{"formula": "YScCTe", "sg": "P-6m2", "xc": "LDA", "density of states within about 0.2 eV of the Fermi energy [states/eV per atom]": 0.279}